Calculations on the reactant complex of the gas-phase reaction HfCpCl3 + Si(OH)(OSiH3)3 → Hf(OH)Cl3 + Si(OSiH3)3(cyclo[CHCHCHCHCH]) (singlet; second reactant: a molecular model of a lone silanol; surface modeled: silica) with ωB97X-D3(BJ) yield a Hf–C distance (bond broken in the reaction) of 2.46 Å, a Hf-C Mayer bond order (bond broken by the reaction) of 1.93, a Si–O distance (bond broken in the reaction) of 1.68 Å, a Si-O Mayer bond order (bond broken by the reaction) of 1.00, a Hf–O distance (bond formed in the reaction) of 2.30 Å and a Mayer bond order of the new Hf–O bond made by the reaction of 0.37.